Simulation summary

Crystal & Symmetry & Method & Electron population outside the atomic regions per formula unit \\
\hline
Sc2ZrN2 & R-3m & r²SCAN & 0.18 \\
Y3AuZn & Cmcm & r²SCAN & 0.18 \\
Ba$_{12}$Au$_5$In & Immm, No. 71 & r²SCAN & 0.44 \\
Mg$_5$AgAl & C2/c, No. 15 & r²SCAN & 0.23 \\
ScHfZrRh & P4mm, No. 99 & r²SCAN & 0.08 \\
Sc$_5$Cu$_2$Bi & I4/mcm, No. 140 & r²SCAN & 0.17 \\
Mg$_6$AgSn & P$\bar{6}$m2, No. 187 & r²SCAN & 0.10 \\
ScMg$_4$Zr$_2$ & I4/mmm, No. 139 & r²SCAN & 0.12 \\